Computed values

## tetragonal LiCl [#136]
PBE0 results
magnetization M: 0.00 Bohr magnetons per atom

## monoclinic ZrTiVO6 [#14]
r²SCAN+U results
ρ_calc: 5.05 g/cm3
energy above the lowest-energy combination of other phases: 17 meV per atom

## monoclinic Au3HSe2O8 [#12]
DFT (r2SCAN) results
ΔEf: -0.46 eV per atom

## Zn2Nb2Se5 [P1]
r²SCAN+rVV10 results
ρ_calc: 6.10 g/cm3
energy above the lowest-energy combination of other phases: 59 meV per atom
atomization energy per atom: 4.27 eV per atom
electronic density of states at the Fermi level N(EF): 0.05 per eV per atom